Computed values

- In3GaAs2Sb2 [Amm2], +2% biaxial strain in the (010) plane, other dimensions held: N12 E_strained − E_unstrained 7.811 meV atom⁻¹, average in-plane stress (tensile positive) 2.066 GPa